Calculations on AuAg (space group Pmmn) with PET-OMat-S (machine-learned potential) yield a volume of 17.9 Å³/atom.
Calculations on NiAuTe (space group No. 216) with DFT-PBEsol yield a volume of 18.5 Å³/atom.
Calculations on Mg₄Mn₄Sn₃Ge (space group No. 107) with DFT-PBEsol yield a bulk modulus of 77 GPa.
With r2SCAN+D3(BJ), we obtain for KH₂I (space group No. 11) an electron effective mass of 0.48 m_e.